| compound | space group | case | method | remark | result |
|---|---|---|---|---|---|
| tetragonal (P42/nmc) Hf0.5Zr0.5O2 with Na on 6.25% of the cation sites and compensating vacancies on 4.69% of the O sites | - | stress-free, one quasi-random Hf15Zr15Na2O61 cell | r2SCAN+rVV10 | the tetragonal cell is distorted, and is tetragonal only on average | volume/cation 33.23 Å³ |
| amorphous In-Zn-O with In:Zn = 1:1 | - | O atom (of a hydroxyl; neighbours Zn at 2.01 Å (which has 4 O), Zn at 2.07 Å (5 O), In at 2.48 Å (5 O); H at 0.978 Å; 0.98 Å from the defect) at interstitial H (charge -1; as a hydroxyl; nearest metals Zn at 2.4 Å, Zn at 2.5 Å, Zn at 2.8 Å, Zn at 2.8 Å and Zn at 2.8 Å) | LAK ΔSCF on r2SCAN geometries | a learned potential made the glass; it may ionize in a larger cell; metals trap two of the electrons, and in HSE06 such forms are almost never as stable as charge +1; without the cell's charged background, about 0.2 eV higher per unit of positive charge | core-electron binding energy shift ΔCEBE of O 1s from the O mean in the defect-free film 1.21 eV |
| gaseous Se(tBu)Cl | - | name: (tert-butyl)chloroselenium | binary-encounter-Bethe (BEB) theory on G0W0 levels//ωB97X-D3(BJ) | not checked against measurements | E(σ_max) for electron-impact ionization 68 eV |
| the gas-phase ion-pair formation e⁻ + Co(CF3)(CO)4 → Co(CO)4⁺ + CF3⁻ + e⁻ | - | - | B2GP-PLYP-D3(BJ)//ωB97X-D3(BJ) | not checked against measurements; a ground state's spin is unsure | thermodynamic threshold energy at 0 K 8.99 eV |
| InSb (F-43m) with As on 3.12% of the Sb sites (4.5×10²⁰ cm⁻³) | - | periodic array of neutral dopants, at the undoped r2SCAN+rVV10 lattice, no spin-orbit coupling | HSE06 on r2SCAN geometries | not checked against measurements | CB velocity ratio (doped/undoped, corrected for zone folding, at the E_F expected for 1 e⁻ per dopant) 0.99; retained spectral weight (unfolded conduction band, at the level for 1 electron/dopant) 98 %; As contribution to the conduction band at the energy reached by filling it with one electron per dopant 2.3 %; fraction of the conduction band on the replaced host atom prior to doping, at the filling level for one electron per dopant 1.5 % |
| aminated monoclinic HfO2(001), with 3.8 bridging NH2 and 3.8 bridging OH per nm² | - | C atom (in C4F5; bonded to 2 F and C; C-F 1.32 Å, C-C 1.33 Å) of reacted hexafluorobutadiene (split into C4F5 (on O) and F (on Hf)), coverage 0.95 per nm² | r2SCAN ΔSCF on r2SCAN+rVV10 geometries | its lab check passed, but had no case like this; the surface is metastable, as it has a lower form; other products may be lower; less sure, as electrons probably drifted into a level that the hole pulls down | C 1s core ionization energy (relative to the vacuum level of the surface with no adsorbate, calibrated using one experimental peak) 293.97 eV |
| SiF3-Si(SiH3)2GeH3/F⁻ etch reaction (SiGe cluster model, Si-Si bond breaking, aqueous) | - | microsolvated by 3 extra waters, 1 mol/L etchant, associative route | LC-ωPBE-D3(BJ)/SMD//B3LYP-D4 | this method missed its lab check; no saddle was found, so a constrained structure stands in for it | Gibbs free energy of the first transition state (Si-F bond formation) relative to the separated reactants at 25 °C 33.0 kJ/mol |
| amorphous In-Ga-Zn oxide (In:Ga:Zn = 2:1:3) | - | Zn atom (bonded to 4 O; to 5 O without the defect; 2.28 Å from the defect) at an O vacancy holding two H (charge +2; as one H on metal and a hydroxyl; the missing O was bonded to 3 In and 1 Zn; nearest metals In at 2.0 Å, Zn at 2.3 Å, In at 2.4 Å, In at 2.8 Å and Zn at 2.8 Å) | HSE06 on r2SCAN geometries | such values missed their lab check; a learned potential made the glass | ⁶⁷Zn quadrupolar coupling constant C_Q -20.7 MHz |
| monoclinic Ga2O3 | - | In replacing Ga neighboring Be replacing Ga, charge +1, spin 1, on the Ga site with 4 O at a mean 1.84 Å and the Ga site with 6 O at a mean 2.00 Å, about C1 symmetry, nucleus: Be with 4 O at 1.60 to 1.76 Å, part of the defect, 1.76 Å from the atom with the most spin | DD-PBE0 on HSE06 geometries | - | A_iso(⁹Be) 3.07 MHz; ⁹Be dipolar HFC constant A_dip (A∥ = A_iso + 2A_dip) 0.64 MHz; ⁹Be quadrupole coupling constant -0.93 MHz; spin density integrated over the atom's Voronoi cell -0.013 electrons |
| O/Al(111) at a coverage of 7.3 atoms/nm² | - | recoil ejection of AlO from the surface, outward-normal kick to the whole AlO group incl. shared ligands, 8 Al-Al, 1 Al-O and 2 O-Al bonds to the surface, Al 0.70 Å below the highest atom, 0.83 nm² cell, 0 K, single trajectory at 11.66 eV recoil, departing fragment = kicked atoms plus ligands still attached, minus any that broke away | r2SCAN molecular dynamics | - | inward force on the departing fragment at 7.49 fs 2.96 eV/Å; inward force on the departing fragment at 15.02 fs 3.25 eV/Å; inward force on the departing fragment at 22.64 fs 3.57 eV/Å; inward force on the departing fragment at 32.08 fs 3.32 eV/Å; inward force on the departing fragment at 43.81 fs 2.78 eV/Å; inward force on the departing fragment at 56.53 fs 2.73 eV/Å |
| hydroxylated monoclinic ZrO2 (-111) facet with 4.5 μ-OH groups per nm² | - | C atom (bonded to N and 2 C; C-N 1.35 Å, C-C 1.40 to 1.41 Å) of intact adsorbed benzotriazole, coverage = 0.75/nm2 | r2SCAN ΔSCF on r2SCAN+rVV10 geometries | its lab check passed, but had no case like this; at best metastable, as a reacted form is lower; a bond of the surface opens | C 1s core ionization energy (relative to the vacuum level of the surface with no adsorbate, calibrated using one experimental peak) 290.93 eV |
| vacancy-compensated Hf-doped zinc-blende Zn0.67Mg0.33O (Hf on 4.17% and vacancies on 4.17% of cation sites) | - | zero stress, one Zn28Mg16Hf2O48 special quasirandom structure (SQS) | r2SCAN+rVV10 | not checked against measurements | cell parameter a 4.540 Å |
| tetragonal P42/nmc HfO2 containing 6.25 La atoms per 100 cation sites and 1.56 compensating vacancies per 100 O sites (dopants successively filling adjacent cation sheets normal to the polar phase's [010] direction) | - | unstrained Hf30La2O63 supercell | GGA-PBEsol | not checked against measurements; the tetragonal cell is distorted, and is tetragonal only on average | ⟨ε_∞⟩ 5.13 |
| InGaZnO4 in a low-density amorphous state at 5.53 g/cm³ | - | metal with a share of the trapped electrons at an O vacancy (charge 0) | LAK ΔSCF on r2SCAN geometries | not checked against measurements; a learned potential made the glass; some sites may ionize in a larger cell; some sites include a lasting rearrangement of the glass | Ga 2p core-level shift (CLS) averaged over 23 Ga sites and referenced to the mean Ga binding energy in the defect-free film -0.52 eV; ΔE_B(Ga 2p) relative to the Ga average in the defect-free film (minimum of 23 Ga sites) -1.27 eV; highest gallium 2p binding-energy shift among the 23 sites occupied by gallium, with that element's mean in the defect-free film taken as zero 0.31 eV; 1σ spread of the Ga 2p core-level binding-energy shift over 23 sites where that atom is Ga 0.34 eV; In 3d core-level shift (CLS) averaged over 26 In sites and referenced to the mean In binding energy in the defect-free film -0.30 eV; ΔE_B(In 3d) relative to the In average in the defect-free film (minimum of 26 In sites) -1.30 eV |
| the reaction Rh(C2H4)2(acac)* → Rh(C2H4)2* + acac* on Rh(111) precovered with 10.2 Si per nm² | - | 1.57 nm² cell, acac: acetylacetonate | rev-vdW-DF2 | this method missed its lab check on clean surfaces' barriers; the saddle has no imaginary mode on a rigid slab; the surface itself rearranges | E_TS relative to the gas-phase reactant -3.61 eV |
| S adsorbed on clean ZrN(100), coverage 9.5 nm⁻² | - | reaction 1/2 S2(g) → S(surface), A = 0.84 nm² per surface cell | rev-vdW-DF2//r2SCAN+rVV10 | not checked against measurements; a rebuilt layer, which a real surface needn't reach; the slab may be too thin | mean reaction energy between zero coverage and this coverage -2.06 eV; incremental reaction energy, averaged from 7.2 per nm² up to this coverage -1.56 eV |
| added Ni atom in a-MgAl2O4 | - | averaged over the lowest-energy site in each cell | HSE06 on r2SCAN geometries | not checked against measurements; a learned potential made the glass | double donor level (+2/+1) above E_v 2.53 eV |
| amorphous 5:1:6 indium-gallium-zinc oxide | - | O atom (bonded to 1 In and 2 Zn; 2.08 Å from the defect) at an O vacancy (charge +2; the missing O was bonded to 1 In and 3 Zn; nearest metals Zn at 2.2 Å, In at 2.3 Å, Zn at 2.3 Å, Zn at 2.9 Å and Zn at 3.7 Å) | HSE06 on r2SCAN geometries | such values missed their lab check; a learned potential made the glass; includes a lasting rearrangement of the glass | ¹⁷O quadrupolar coupling constant C_Q 4.47 MHz |
| reaction Ir(acac)(CO)2* + O* → Ir(CO)2* + CH3C(O)2CHC(CH3)O* on Ir(111) precovered with 5.0 O per nm² | - | 1.61 nm² cell, acac: acetylacetonate | harmonic transition-state theory on rev-vdW-DF2 | this method missed its lab check on clean surfaces' barriers; the barrier may be too high, as the path starts above the reactants' lowest state; only an estimate, as no saddle converged; may be too fast, as any rise to the separated fragments isn't counted | log10 of the forward rate coefficient in s⁻¹ per surface site at 200 °C, for unit coverages of the reactants -6.5; log10 of the forward rate coefficient in s⁻¹ per surface site at 300 °C, for unit coverages of the reactants -3.0; log10 of the forward rate coefficient in s⁻¹ per surface site at 400 °C, for unit coverages of the reactants -0.5 |
| tetragonal TaTiN2 | #141 | Ga(i) migration, ordered alloy | r²SCAN | not checked against measurements | diffusion barrier along [010] 1.39 eV; migration barrier in all three dimensions 1.69 eV; dissolution energy of Ga at the rate-limiting saddle point (reference: bulk gallium) 10.42 eV; true interstitial energy above the ground-state configuration on a host lattice site 1.03 eV; activation energy for migration as a true interstitial, with no stop on a host atom's site 0.37 eV |
| aqueous conversion of [AsO2(C3H2O4)(OH)]²⁻ (tetrahedral, singlet, ligand bound by 1 carboxyl O) to [As(C3H2O4)(OH)5]²⁻ (octahedral, singlet, ligand bound by 1 carboxyl O) | - | balanced by liquid water; ligand, in any protonation state: malonate | ωB97M-V/SMD//B3LYP-D4 with no outer waters | not checked against measurements | ΔG° at 25 °C 14.3 kJ/mol |
| anatase TiO2 | I41/amd | Cu on Ti's site, net spin 2 μB at charge -1 and 1 μB at charge -2 | r2SCAN + one-dimensional multiphonon theory with HSE06 coupling | the carrier changes its orbital on the way; the host also self-traps holes; from an extrapolated curve; other routes probably dominate; such values missed their lab check badly, and real capture can be far faster | direct NMP hole capture cross section, 300 K, charge state -2 5.1e-19 cm² |
| Ta-for-Mo substitution in amorphous Mo2C | - | mean across local environments, one per site | PBEsol on r2SCAN geometries | not checked against measurements; a learned potential made the glass | formation energy of the substitutional atom, bulk Ta and Mo references -0.41 eV |
| the aqueous cleavage of the Sn-O bond of Sn(OH)3-OIn(OH)2(H2O) (a cluster model of an oxide of In, Ga, Zn or Sn, such as IGZO or ITO) by H3PO4 | - | 3 further explicit waters, etchant at 1 mol/L, a path on which the metal first binds the new group | r2SCAN-D4/SMD//B3LYP-D4 | this method missed its lab check; includes the metal's uptake of water; the metal may hold too few waters; forms with a further bridge, which can be much lower, were left out | Gibbs free energy of the first transition state (Sn-O bond formation) relative to the separated reactants at 25 °C -97.8 kJ/mol; free-energy difference at 25 °C (first intermediate, with the bond intact and a non-water entering group attached to the metal, minus separated reactants) -152.7 kJ/mol; G(INT2) − G(separated reactants) at 25 °C (bond intact, new non-aqua ligand on the metal) -118.8 kJ/mol; Gibbs free energy of TS3 (Sn-O bond cleavage) relative to the separated reactants at 25 °C -102.8 kJ/mol |